First-principles data

With r2SCAN meta-GGA, we obtain for K3Ta2Mo2O12 (space group P4mm) a density of 5.91 g/cm³, an energy above competing phases of 51 meV/atom, a cohesive energy of 5.90 eV/atom and a states at Fermi level of 0.15 per eV per atom.

Calculations on LiReO4 (space group Cmcm) with r2SCAN+rVV10 yield a density of 5.58 g/cm³, an energy above competing phases of -135 meV/atom and a cohesive energy of 5.50 eV/atom. When LiReO4 (P-1) is measured, the density is 4.81 g/cm³.

With r2SCAN+U, we obtain for Tl2Co4O7 (space group Imm2) a density of 7.12 g/cm³ and an energy above competing phases of 130 meV/atom.

With r2SCAN+U, we obtain for SrDyV2O6 (space group P-1) a density of 6.54 g/cm³.

Calculations on CsRuAs (space group P4/nmm) with r2SCAN+rVV10 yield a density of 4.93 g/cm³ and a cohesive energy of 3.96 eV/atom.

Calculations on KEuSi2O6 (space group P4/mmm) with r2SCAN meta-GGA yield a density of 5.97 g/cm³, an energy above competing phases of 248 meV/atom and a cohesive energy of 5.67 eV/atom.

With DFT (PBE), we obtain for Re3S3I2Cl (space group P-1) a density of 4.56 g/cm³ and a cohesive energy of 4.57 eV/atom.

With r2SCAN meta-GGA, we obtain for CaV2O6 (space group C2/m) (spin-unpolarized) a density of 3.57 g/cm³ and a cohesive energy of 5.97 eV/atom.

Calculations on tetragonal BaWO4 with r2SCAN meta-GGA yield a density of 6.33 g/cm³, an energy above competing phases of -91 meV/atom and a cohesive energy of 6.44 eV/atom. Experiment gives BaWO4 (I41/a) a density of 6.35 g/cm³ (tetragonal).

Calculations on BaAg2Si2 (space group I4/mmm) (no spin) with r2SCAN meta-GGA yield a density of 6.24 g/cm³, a cohesive energy of 3.69 eV/atom and a states at Fermi level of 0.354 per eV per atom.

With r2SCAN+rVV10, we obtain for Cs2CaMgCl6 (space group Fm-3m) a density of 3.22 g/cm³, an energy above competing phases of -2 meV/atom and a cohesive energy of 3.87 eV/atom.

Calculations on Zr3Rh4Sn2 (space group P-62m) with r2SCAN meta-GGA yield a density of 9.16 g/cm³, an energy above competing phases of 168 meV/atom, a cohesive energy of 5.74 eV/atom and a states at Fermi level of 0.43 per eV per atom.

With r2SCAN meta-GGA, we obtain for VBO4 (space group R-3) a density of 1.76 g/cm³, an energy above competing phases of 33 meV/atom and a cohesive energy of 6.14 eV/atom.

Calculations on KMn2Cl6 (space group I-42m) with r2SCAN+U yield a density of 2.63 g/cm³, an energy above competing phases of 62 meV/atom and a states at Fermi level of 0.14 per eV per atom.

With r2SCAN meta-GGA, we obtain for Pb2MgWO6 (space group C2) a density of 9.36 g/cm³ and a cohesive energy of 5.33 eV/atom. In experiments on Pb2MgWO6 (C2221), the density is 9190 kg/m³.

Calculations on Zr2Co3CuSn2 (space group P-4m2) with r2SCAN meta-GGA yield a density of 8.77 g/cm³, an energy above competing phases of 61 meV/atom, a cohesive energy of 4.82 eV/atom and a states at Fermi level of 0.39 per eV per atom.

With r2SCAN+U, we obtain for CsCoPdF5 (space group Imma) a density of 4.99 g/cm³ and an energy above competing phases of -2 meV/atom.

With r2SCAN+D4, we obtain for (PCl4)(ClO4) (space group I-4) a density of 2.26 g/cm³ and an energy above competing phases of 387 meV/atom.

Calculations on Hf3Ni4Si4 (space group Immm) with r2SCAN meta-GGA yield a density of 9.63 g/cm³, an energy above competing phases of -24 meV/atom, a cohesive energy of 6.00 eV/atom and a states at Fermi level of 0.22 per eV per atom.

Calculations on Cs2TiS4 (space group C2/c) with r2SCAN+rVV10 yield a density of 3.69 g/cm³ and a cohesive energy of 4.11 eV/atom.

With r2SCAN+rVV10, we obtain for GdCu4In (space group F-43m) a density of 9.48 g/cm³, a cohesive energy of 4.20 eV/atom and a states at Fermi level of 0.02 per eV per atom.

Calculations on BaUO3 (space group Pnma) with DFT (PBE) yield a density of 8.13 g/cm³, an energy above competing phases of 7 meV/atom, a cohesive energy of 6.55 eV/atom and a states at Fermi level of 1.07 per eV per atom. As measured, BaUO3 (cubic perovskite, Pm-3m) has a density of 8.25 g/cm³.

Calculations on La2Mn2Ti2O11 (space group Cm) with r2SCAN meta-GGA yield a density of 5.60 g/cm³, an energy above competing phases of 47 meV/atom and a cohesive energy of 6.25 eV/atom.

With r2SCAN meta-GGA, we obtain for SiHS (space group R-3) a density of 1.68 g/cm³, an energy above competing phases of 53 meV/atom and a cohesive energy of 3.66 eV/atom.